First-principles data

compound & symmetry & theory & remark & formation energy [eV/atom] \\
\hline
ZnMgHg$_4$SeTe$_5$ & Cm & N12 & doubtful: it includes the strain energy of another functional's geometry & -0.29 \\
La$_2$Si$_2$O$_7$ (lanthanum pyrosilicate) & C2/m & DFT-r2SCAN & - & -3.43 \\